{"compound": "As2HfZr", "space_group": "P-6m2", "method": "DFT-r2SCAN", "bulk modulus [GPa]": 130}
{"compound": "AsCo4Ge3", "space_group": "Pm", "method": "DFT-r2SCAN", "shear modulus [GPa]": 97, "Young's modulus [GPa]": 242}
{"compound": "Ge2H2Si5", "space_group": "Cmcm", "method": "r2SCAN+D4", "density [g/cm³]": 2.88, "energy above competing phases [meV/atom]": 26}
{"compound": "Li2Na2O6TeZn", "space_group": "Fddd", "method": "DFT-HSE06", "theoretical band gap [eV]": 3.97}
{"compound": "AgFSrTe", "space_group": "P4/nmm", "method": "DD-RSH-CAM with spin-orbit coupling", "theoretical band gap [eV]": 2.60}
{"compound": "Ni9Si2As", "space_group": "P-3m1", "method": "DFT-r2SCAN", "density [g/cm³]": 8.57, "energy above competing phases [meV/atom]": 25, "cohesive energy [eV/atom]": 4.84, "states at Fermi level [per eV per atom]": 0.33}
{"compound": "CsK2Bi2Ta3O12", "space_group": "R-3m", "method": "DFT-r2SCAN", "theoretical band gap [eV]": 3.60}
{"compound": "Rh5Ge3", "space_group": "R-3m", "system": "(11-23) surface", "method": "DFT-r2SCAN", "work function [eV]": 4.64}